Simulation summary

Crystal & Symmetry & Case & Method & Remark & Result \\
\hline
alpha-quartz SiO2 & P3221 & Ga on Si's site next to interstitial K, charge +1, spin 1/2, about C1 symmetry, nucleus: O with 1 Si at 1.69 Å and 1 Ga at 1.93 Å, with the most spin & DD-PBE0 on HSE06 geometries & HSE06, which gave the structure, may spread the hole too far & ¹⁷O A$_{iso}$ -62.7 MHz; electron–nuclear dipolar coupling constant T for ¹⁷O (A∥ = A$_{iso}$ + 2T) -128 MHz; eQV_zz/h at the ¹⁷O nucleus -13.1 MHz; Voronoi spin population of the atom 0.828 electrons \\
nitrogen in place of carbon close to where SiO$_{2}$ meets the polar surfaces of the 4H polytype of SiC & - & 3.9 Å deep in 4H-SiC, interface 1, Si-face (0001) 4H-SiC/SiO$_{2}$ & TASK & one site in one model; shallow levels aren't counted & most stable defect charge state at the valence-band edge of 4H-SiC 1 e; equilibrium charge state at E$_{F}$ = E$_{C}$ in 4H-SiC -1 e \\
wurtzite AlN & - & Al-site Cr, net magnetization 3 μB (q = 0), 4 μB (q = -1) & HISS & such barriers missed their lab check, and real ones can be far lower & E$_{b}$,n (classical, CC diagram, q = 0 before capture) 1.04 eV; ΔE$_{b}$ for e⁻ capture (Marcus), initial charge state 0 0.94 eV; activation barrier for capture of a hole at charge -1, Marcus model 2.39 eV \\
amorphous HfO2 on amorphous InGaZnO4 & - & O atom (bonded to 1 Ga at 1.79 Å, 1 Zn at 1.95 Å and 1 In at 2.23 Å; 2.7 Å from the defect's centre; 5.0 Å into the amorphous InGaZnO4 from the interface) at an O vacancy (charge +2; 6.3 Å into the amorphous InGaZnO4 from the interface) in a stack & HSE06 ΔSCF & atoms' shifts narrowly missed their lab check; one small model of the interface; includes a wider rearrangement of the stack; atoms move off their sites & O 1s core-electron binding energy shift (ΔCEBE), zeroed at the interior average of the amorphous InGaZnO$_{4}$ film without the defect 0.09 eV \\